Crystal	Symmetry	System	Functional	Calculated bandgap energy [eV]
monoclinic PbSSeSn	Pm	sheet, 1L	HISS	1.51